| Crystal | Space group | Case | Theory | Formation enthalpy [eV atom⁻¹] | expt. |
|---|---|---|---|---|---|
| orthorhombic CdVO₃ | Pnma, #62 | - | r²SCAN+U | -2.06 | - |
| SrMgBeAl2N4 | P2/m | - | HSE | -1.15 | - |
| Y2O3 | R-3 | - | HSE | -3.69 | Y2O3 (C): formation enthalpy -1905.3 kJ/mol (298 K) |
| C16 copper dialuminide | - | - | r²SCAN+rVV10 | -0.15 | formation enthalpy -9.75 kcal/mol (298 K) |
| cubic MgCuP | F4̄3m, #216 | - | r²SCAN | -0.45 | - |
| orthorhombic Pd₂B | Pbcn, #60 | - | r²SCAN | -0.27 | - |
| hexagonal Ni₃InSn₂ | P6/mmm, #191 | - | r²SCAN | -0.24 | - |
| MnFeNiSi | F-43m | - | r²SCAN | -0.35 | - |
| cubic YRu₂ | Fd3̄m, #227 | - | r²SCAN | -0.29 | - |
| Ba2MgB2N4 | I-42d | - | GGA-PBEsol | -0.99 | - |
| orthorhombic InTaO₃F₂ | Pmma, #51 | - | HSE | -2.57 | - |
| orthorhombic HgZn₂S₃ | Imm2, #44 | - | HSE | -0.72 | - |
| HfTi2N3 | P-3m1 | - | r²SCAN | -1.90 | - |
| tetragonal La₅Sb₃₈As₅ | P4/mmm, #123 | no spin | r²SCAN+rVV10 | -0.33 | - |
| GaTaO4 | Pnc2 | - | r²SCAN | -2.66 | - |
| cubic Tl₂Hg₃S₄ | P4̄3m, #215 | - | r²SCAN | 0.03 | - |
| perovskite lanthanum lutetium oxide | - | - | HSE | -3.60 | - |
| trigonal Ga₆Sn₂GeSe₉ | P31m, #157 | - | r²SCAN+rVV10 | -0.55 | - |
| tetragonal Li₂Cu₉NiGa₄S₁₆ | P4̄2m, #111 | - | r²SCAN | -0.61 | - |
| Cs4VSe4 | P-421c | - | r²SCAN | -1.26 | - |
| CaAg4Sb2 | R-3m | - | r²SCAN | -0.32 | - |
| cubic LiSb₂Se₄ | Fd3̄m, #227 | - | r²SCAN+rVV10 | -0.46 | - |
| CdRh2O4 | Fd-3m | - | r²SCAN | -1.05 | - |
| Cu2SiTe3 | P42/mnm | - | HSE | -0.16 | - |